Computed values

α-quartz GeO₂ [P3₁21], point defect V_{Ge}, charge -3, spin 1/2, about C1 symmetry, nucleus: Ge with 4 O at 1.73 to 1.74 Å, 4.46 Å from the atom with the most spin | r²SCAN on HSE06 geometries (remark: this charge is never the stable one) | CQ(⁷³Ge) 6.52 MHz | Voronoi spin population of the atom -0.001 electrons